bare Ir(111), band of the bend of CH bonded to two C and Co (the 2nd highest in wavenumber of 6 such; one mode per cell) at the reacting site after the step CoCp(CO)2 → Co(C5H5)(CO)* + CO*, 1.0 nm² cell; rev-vdW-DF2 (remark: such values missed their lab check in r2SCAN+rVV10; the product may have lower forms); wave number (harmonic) 1237 cm-1
nitrided SiO₂ on (110) silicon, Si atom (bonded to 1 O at 1.64 Å and 3 Si at 2.35 to 2.38 Å; bonded to the added O; 1.1 Å into the Si from the interface) at an N dangling bond (backed by two Si) with O in place of the N (charge 0; 0.1 Å into the amorphous SiO2 from the interface) in a stack; HSE06 ΔSCF (remark: atoms' shifts narrowly missed their lab check; one small model of the interface; the frozen core made Si's shifts 12% too large in test molecules); Si 2p core-level shift relative to the same atom in the defect-free structure 0.46 eV
hexagonal Ti₅Si₃ (P6₃/mcm), cadmium-for-titanium substitution, the lowest of the inequivalent sites, rich limits set by the pure elements or spontaneous vacancies, ignoring other compounds; RPBE on r2SCAN geometries (remark: not checked against measurements); defect formation energy of dissolved Cd, Ti-rich chemical potentials, bulk Cd reference 1.92 eV; defect formation energy of dissolved Cd, Si-rich chemical potentials, bulk Cd reference 0.72 eV
gas-phase dissociative electron attachment e⁻ + VCl3(OtBu) → VCl2(OtBu)⁻ + Cl; ωB97M-V//ωB97X-D3(BJ) (remark: not checked against measurements); thermodynamic threshold energy at 0 K 0.85 eV
reaction Al(CH3CH(CH2)CH3)2(acac)* → Al(CH3CH(CH2)CH3)(acac)* + CH3CH(CH2)CH3* on Al/Cu-terminated η2-CuAl(001) (axes b < c < a), acac: acetylacetonate; harmonic transition-state theory on rev-vdW-DF2 (remark: this method missed its lab check on barriers); log10 of the forward rate constant in s⁻¹ at 200 °C 8.2; log10 of the forward rate constant in s⁻¹ at 300 °C 9.0; log10 of the forward rate constant in s⁻¹ at 400 °C 9.5; log10 of the reverse rate constant in s⁻¹ at 300 °C, per site at unit coverages 2.8; log10 γ at 300 °C, γ = reaction probability per gas-surface collision 0.0
monoclinic ZrO₂, magnesium–silicon complex (Mg_Zr–Si_Zr), charge -2, atom: Si with 4 O at 1.64 to 1.73 Å and 1 Mg at 2.87 Å, part of the defect; r2SCAN meta-GGA; ground-state Bader charge of Si 3.15 e
α-cristobalite SiO₂(101) at a hydroxyl coverage of 4.9 nm⁻² (one OH per silanol Si), reaction O-H* + TiCp(NMe2)3 → O-Ti(C5H5)(NMe2)2* + HNMe2 (first ligand exchange), 1.63 nm² cell; rev-vdW-DF2//r2SCAN+rVV10 (remark: r2SCAN+rVV10 missed its lab check on barriers; a barrierless path may exist; a higher saddle may lie on the way; includes a rearrangement after desorption; the saddle covers only a later part of the step); overall barrier height including desorption, max(E_j − E_i) over all states i and later states j 0.26 eV
adsorbed CH₃ on the mixed Ru/Si-terminated (110) surface of CsCl-type RuSi with a precoverage of 7.2 Cl atoms per nm², 0.97 nm² cell; optB88-vdW//rev-vdW-DF2 (remark: the same calculation in rev-vdW-DF2 missed its lab check on clean surfaces; the surface itself rearranges; the layer rearranges into a higher form than its reference, and a lower one may exist); energy of adsorption (negative = exothermic) -1.82 eV; coverage-induced change in adsorption energy from the clean surface (positive if weaker) -0.03 eV
hexagonal TaSi₂ (P6₂22), vacancy-mediated iridium diffusion, on Si's site, paired with a vacancy of Si; optB86b-vdW on r2SCAN geometries (remark: the same calculation in r2SCAN missed its lab check); Q at fixed vacancy concentration 0.63 eV
In-Ga-Zn oxide (amorphous, 3:2:1 metal atomic ratio), O atom (bonded to 1 In, 1 Ga and 1 Zn; 2.71 Å from the defect) at an O vacancy holding one H (charge -1; as H on metal; the missing O was bonded to 2 In and 2 Ga; nearest metals Ga at 1.6 Å, In at 2.1 Å, Ga at 2.2 Å, In at 2.8 Å and Zn at 3.4 Å); LAK on r2SCAN geometries (remark: such values missed their lab check; a learned potential made the glass; it may ionize in a larger cell; metals trap two of the electrons, and in HSE06 such forms are almost never as stable as charge +1); ¹⁷O C_Q 5.70 MHz
amorphous Ga-Zn oxide (Ga:Zn = 1:5), O atom (bonded to 4 Zn at 1.91 to 2.05 Å), defect-free, quenched sample 7; r2SCAN meta-GGA (remark: such values missed their lab check; a learned potential made the glass); ¹⁷O C_Q -2.14 MHz; quadrupole asymmetry parameter η 0.72
interstitial O near the interfaces of Hf₀.₅Zr₀.₅O₂ on an interfacial SiO₂ layer on Si(001), 3.2 Å into the amorphous Hf0.5Zr0.5O2 from interface 3, the second interface of SiO2 with Hf0.5Zr0.5O2, bonded to 1 Hf + 2 Zr at charge -2, Fermi level at the VBM of Si, against O2 molecules; HSE06 hybrid DFT (remark: one site in one model; not converged with the cell's size; not checked against measurements); formation energy, charge state -2 -2.58 eV